Calculated properties

DD-RSH-CAM run on MgGeN2 in I-42d, N vacancy finished: acceptor ionization energy (-/0) = 3.90 eV, acceptor level (-/0) below E_c = 0.72 eV
HSE run on Sr₄Hf₃SnO₁₂ in P-1, point defect N_O, Wyckoff position 2i (0.22, 0.28, 0.46) finished: donor level (0/+) above E_v = 1.43 eV, donor ionization energy (0/+) = 4.50 eV, acceptor ionization energy (-/0) = 2.20 eV, acceptor level (-/0) below E_c = 3.73 eV
r²SCAN with HSE06 band edges run on Sc₂(SeO₃)₃ in P6₃/m, point defect F_O, Wyckoff position 12i (0.17, 0.75, 0.58) finished: donor level (0/+) above E_v = 2.71 eV, donor ionization energy (0/+) = 3.01 eV, acceptor ionization energy (-/0) = 3.53 eV, acceptor level (-/0) below E_c = 2.19 eV
r²SCAN+rVV10 with HSE06 band edges run on InAsS₄ in I-4, point defect V_S finished: double donor level (+/2+) above E_v = 0.64 eV, double donor level (+/2+) below E_c = 2.29 eV, donor level (0/+) above E_v = 0.65 eV, donor ionization energy (0/+) = 2.29 eV, acceptor ionization energy (-/0) = 2.13 eV, acceptor level (-/0) below E_c = 0.81 eV
HSE run on ZnBeSe₂ in I-42d, point defect N_Se finished: donor level (0/+) above E_v = 0.07 eV, donor ionization energy (0/+) = 3.54 eV, acceptor ionization energy (-/0) = 0.10 eV, acceptor level (-/0) below E_c = 3.51 eV
r²SCAN with HSE06 band edges run on CaCuN in P4₂/mmc, point defect V_Ca (remark: further charges may be stable) finished: double acceptor level (2-/-) above E_v = 0.15 eV, double acceptor level (2-/-) below E_c = 1.23 eV
HSE run on orthorhombic-I HfO₂ in Pbca, point defect Ni_Hf finished: transition level (4-/3-) above E_v = 5.79 eV, transition level (4-/3-) below E_c = 0.17 eV
HSE run on Be₂GeSiP₄ in I-4, point defect V_P finished: donor level (0/+) above E_v = 0.87 eV, donor ionization energy (0/+) = 0.71 eV, acceptor ionization energy (-/0) = 1.43 eV, acceptor level (-/0) below E_c = 0.15 eV